- TaNbC (P3m1): DFT-r2SCAN K_0 253 GPa
- L12 TaCo₃ (Pm-3m): DFT-PBEsol K_0 273 GPa